Calculated properties

Q: What does r2SCAN+rVV10 give for rutile TiO₂ with 1 Ti replaced by Sc and 1 by Sb in a supercell of 16 formula units (lowest arrangement found, stress-free, space group Fmm2, the ideal rutile cell's axes a ≤ b) (remark: this method missed its lab check; functionals disagree on whether it's polar; the cell is polar, so this may be a frozen ferroelectric's response; its symmetry isn't settled; undoped rutile TiO2 comes out much too soft)?
A: The soft-mode frequency along the a axis is 10 cm⁻¹, the soft-mode frequency (E ∥ b) is 10 cm⁻¹, the frequency of the c-polarised soft phonon is 45 cm⁻¹, the soft-mode fraction of the ionic dielectric constant along a is 0.84, the relative contribution of the soft mode to the lattice dielectric constant along b is 0.84 and the soft-mode share of the c-axis lattice permittivity is 0.80.

Q: What does rev-vdW-DF2 give for the band of the O-H stretch of hydrogen-bonded OH bonded to Si (the 2nd highest in wavenumber of 3 such; one mode per cell) at the reacting site after the step O-SiMe3* + Sn(NMe2)4 → O-Sn(NMe2)3* + SiMe3(NMe2) (earlier: SiMe3(NMe2) binds at O-H and loses NMe2 as HNMe2) on α-cristobalite SiO₂(101) surface with 4.9 single silanol groups per nm² (1.6 nm² cell) (remark: such values missed their lab check in r2SCAN+rVV10; the product may have lower forms)?
A: The ν̃_harm is 3078 cm⁻¹.

Task: estimate the ωB97M-V//r2SCAN+rVV10 result for RuCp2 adsorbed on hydroxylated tetragonal SrTiO3(001), SrO-ended, with 3.3 OH that bridge two Sr and 3.3 lattice OH per nm² (coverage 0.83 per nm², intact) (remark: not checked against measurements; the real surface's reconstruction is left out; the surface is metastable, as it has a lower form).
Answer: ΔE_ads (negative means binding) -0.86 eV

Task: estimate the rev-vdW-DF2//r2SCAN+rVV10 result for the ligand transfer F* + SiH2Cl2 → Cl* + SiH2FCl, which hands Cl to a top Ga atom (originally bonded to 3 F and 2 O) on fluorinated β-Ga2O3(010), with 11.6 F per nm² (1.37 nm² cell) (remark: not checked against measurements; the ligand ends on another atom; the surface is metastable, as it has a lower form).
Answer: reaction energy from the most stable bound state found to the separated products 0.71 eV

Q: What does r2SCAN with HSE06 band edges give for a Si interstitial (Siᵢ) in m-HfO₂ (in the growth that favours it most, with chemical potentials relative to the elements of 0 eV for Si) (remark: a lower state may be missing; not checked against measurements)?
A: The ΔE_f(q = -1) with the Fermi energy at the VBM is 11.19 eV and the ΔE_f(q = -2) with the Fermi energy at the VBM is 15.54 eV.

Task: estimate the DD-PBE0 on r2SCAN+rVV10 geometries result for Ruddlesden-Popper Sr₄Ti₃O₁₀ with 1 Sr replaced by Ca per 2 formula units (stress-free, space group P1) (remark: not checked against measurements).
Answer: computed band gap 3.5 eV

Task: estimate the HISS result for the F-decorated V_O near the interface between the (001) face of monoclinic HfO₂ and amorphous SiO₂ (2.0 Å into the amorphous SiO2 from interface 1) (remark: one site in one model; the same calculation in HSE06 missed its lab check).
Answer: trap level E_t(+1/-1) above E_V of monoclinic HfO₂ 5.59 eV

Q: What does RPBE//rev-vdW-DF2 give for the SiH₂I₂* → SiH₂I* + I* step on TaSi₂(10-12) with Si termination and 6.5 I per nm² preadsorbed (1.53 nm² cell) (remark: not checked against measurements; the surface itself rearranges; an adsorbed state may be short-lived; it may split as it lands; the layer rearranges into a higher form than its reference, and a lower one may exist; the search may have missed a lower arrangement of the layer)?
A: The reaction energy at infinite separation of the adsorbed species is 2.88 eV.

Q: What does PBE0-D3(BJ)/SMD//B3LYP-D4 give for the aqueous cleavage of the Zr-O bond of ZrF3-OSi(OH)3 (a cluster model of a silicate of Zr) by F⁻ (3 further explicit waters, etchant at 1 mol/L, a path on which the metal first binds the new group) (remark: this method missed its lab check; the change with temperature is unreliable; rough, as its top isn't a saddle; the metal has fewer neighbors than in many solids, so may react far more easily than its film; the metal may hold too few waters; ωB97M-V's barriers on metals are below measured ones; forms with a further bridge, which can be much lower, were left out)?
A: The log10 of the Eyring rate constant per bond (s⁻¹) at 80 °C and 1 M etchant is 6.5.

Q: What does r2SCAN give for O bound to the Si vacancy in VSi₂ (P6₂22, hexagonal) (O next to 1 Si and 2 V) (remark: rough, from a coarse k-mesh)?
A: The relaxation volume ΔV_rel is 1.8 Å3.

Q: What does DD-RSH-CAM give for interstitial Au in GeAsSe (Pnna) (remark: a lower state may be missing; a charge may not be stable; a further charge may be stable; this method missed its lab check)?
A: The lowest thermodynamically stable charge state is -1 e.

Task: estimate the r2SCAN+rVV10 result for a bilayer of GaSe-type Ga2SeTe (Te-Ga-Ga-Se from the bottom) on ZrSe2 sliding from AbC AbbA to AbC BccB stacking (sites lettered from the bottom, anions in capitals, strained to a common lattice) (remark: not checked against measurements; rough, as the gap is nearly or fully closed; the shear stress is rough).
Answer: peak interlayer shear stress (out of AbC AbbA stacking) 354 MPa

Q: What does r2SCAN+rVV10 give for the reaction O-H* + O-La(OH)2* → (O)2La(OH)* + H2O (condensation; following O-H* + LaCp3 → O-La(C5H5)2* + CpH and then O-La(C5H5)2* + H2O → O-La(C5H5)(OH)* + CpH and then O-La(C5H5)(OH)* + H2O → O-La(OH)2* + CpH; the grafted La is bonded to one O and two OH of the surface) on hydroxylated α-Al2O3(0001), with 15.3 bridging OH per nm² (1.37 nm² cell)?
A: The ε_HOMO of the product slab relative to the vacuum level after removal of any volatile product is -5.17 eV, the position of the reacted slab's lowest empty electronic state relative to E_vac after release of any product gas is -0.85 eV and the Δμ_⊥ per cell after the step vs. the surface before it (positive outward, any gas product removed) is 0.10 e Å.

Q: What does harmonic transition-state theory on rev-vdW-DF2 give for Ni(CO)₄* ⟶ Ni(CO)₃* + CO* on Al/Ni-terminated NiAl(110) with a CH₃CH(CH₂)CH₃ areal density of 2.1 per nm² (0.94 nm² cell) (remark: this method missed its lab check on clean surfaces' barriers; no saddle, as the path falls straight to the products; may be too fast, as any rise to the separated fragments isn't counted)?
A: The base-10 logarithm of the reaction probability per incident gas molecule at 300 °C, if not blocked by the layer is 0.0.

Q: What does HSE06+rVV10 on r2SCAN+rVV10 geometries give for single Nb atom on Se-deficient freestanding monolayer 1H-WSe₂, two neighbouring Se atoms removed from the top surface (where it lands from above, in a periodic sheet of 79 atoms)?
A: The HOMO energy relative to the vacuum level on the atom's side is -4.76 eV and the lowest unoccupied molecular orbital (LUMO) energy with respect to the vacuum on the atom's side of the sheet is -3.96 eV.

Task: estimate the r2SCAN result for Re on Ni's site in amorphous Ni50Ta50 (mean over sites) (remark: this method missed its lab check; a learned potential made the glass; only 2 sites gave a value; sites were chosen for an easy hop of the host's atom).
Answer: relative activation energy for vacancy hopping vs Ni (barrier difference less binding) -0.29 eV

Task: estimate the r2SCAN+rVV10 result for SiH2I2 adsorbed on GaN(0001), with OH on three in four of the top Ga atoms and H2O on the rest (coverage 0.95 per nm², reacted: split into SiOH3I (with OH from the surface, unbound) and I (on Ga), 1 I-Si bond opened) (remark: not checked against measurements; the slab has an unscreened polarization field; the surface is metastable, as it has a lower form; other products may be lower).
Answer: reaction energy for chemisorption from the gas, with reaction at the surface (negative = exothermic) -1.72 eV

Q: What does a mean-field microkinetic model on optB88-vdW//rev-vdW-DF2 (worse than guessing on published processes) give for thermal ALD of Ru on Ru(10-15) from Ru(Me-amd)2(CO)2, then O2, then H2 (doses: 10 Pa for 2 s then 100 Pa for 10 s then 100 Pa for 10 s, with 5 s purges, Me-amd: N,N'-dimethylacetamidinate) (remark: this model missed its lab check; every site acts as a step edge in the model; the precursor already loosens a ligand as it lands; the model has no sink for the precursor's carbon, so any that stays limits growth; no sign that the precursor is stable; the window has gaps; near this end, growth that counts as self-limited may still rise with the dose)?
A: The maximum ALD window temperature in a 50–400 °C scan is 400 °C.

Task: estimate the rev-vdW-DF2//r2SCAN+rVV10 result for a neutral S atom on Si's site in clean silicon (111) surface with a 2×2 array of adatoms (1.54 nm² cell) (remark: r2SCAN+rVV10 missed its lab check; includes a rearrangement of the surface; the dopant has lost some of that site's bonds).
Answer: segregation energy, sixth layer → adatom position, negative if favourable -1.70 eV

Q: What does r2SCAN+rVV10 give for the etch step *InBr + Br2(g) → *InBr-Br + Br (on 1 As), where Br is shared with In (Br2 splitting its Br-Br bond; once the site has reacted with 1 Br2) on bare InAs(110) (1.57 nm² cell) (remark: the saddle covers only a later part of the step)?
A: The ZPE correction to the activation energy (from the start of the reaction path) is 0.00 eV and the difference in zero-point vibrational energy between the transition state and the separated reactants is 0.01 eV.

Q: What does LAK on r2SCAN geometries give for an O atom (bonded to 2 Ga and 1 Zn; 3.10 Å from the defect) (the higher in coupling of 2 such) at interstitial H (charge +1; as a hydroxyl; nearest metals Zn at 2.4 Å, Ga at 2.4 Å, Ga at 2.6 Å, Zn at 2.6 Å and Ga at 2.8 Å) in amorphous GaZnO_x (Ga/Zn = 2/1) (remark: such values missed their lab check; a learned potential made the glass; includes a lasting rearrangement of the glass)?
A: The oxygen-17 quadrupolar coupling C_Q is 4.99 MHz.

Task: estimate the LAK on r2SCAN geometries result for a Ga atom (bonded to 6 O; 3.08 Å from the defect) at interstitial H (charge -1; as a hydroxyl; nearest metals Ga at 2.5 Å, In at 2.5 Å, In at 2.7 Å, In at 2.7 Å and In at 2.8 Å) in amorphous InGaO_x (In/Ga = 1/1) (remark: such values missed their lab check; a learned potential made the glass; it may ionize in a larger cell; metals trap two of the electrons, and in HSE06 such forms are almost never as stable as charge +1; includes a lasting rearrangement of the glass).
Answer: NQCC C_Q for Ga-71 -12.7 MHz

Task: estimate the HSE06 result for the Ti-Ga pair (Ti_Zr–Ga_Zr) in monoclinic ZrO₂ (charge 0, spin 1/2, about C1 symmetry, nucleus: O with 1 Ti at 1.96 Å and 1 Zr at 2.15 Å, with the most spin) (remark: a lower, rearranged state exists).
Answer: Fermi contact hyperfine coupling a_iso of ¹⁷O -49.2 MHz, A_dip(¹⁷O) (A∥ = A_iso + 2A_dip) -124 MHz, ¹⁷O C_Q -13.7 MHz, EFG asymmetry parameter η 0.40, local spin population from Voronoi analysis 0.819 electrons and PAW-sphere s spin population of the atom 0.012 electrons

Task: estimate the r2SCAN result for an O atom (bonded to 4 In; to 3 In without the defect; 3.96 Å from the defect) at interstitial H (charge +1; as a hydroxyl; nearest metals Ga at 2.4 Å, Zn at 2.5 Å, Ga at 3.2 Å, Ga at 3.3 Å and In at 3.4 Å) in melt-quenched amorphous InGaZnO₄ (quench rate 270 K/ps) (remark: not checked against measurements; a learned potential made the glass; without the cell's charged background, about 0.2 eV higher per unit of positive charge; with the core hole its sign may differ).
Answer: O 1s BE shift (initial state only) vs. mean O BE of the defect-free film 0.27 eV and initial-state chemical shift of the O 1s XPS binding energy from the same atom's defect-free value 0.39 eV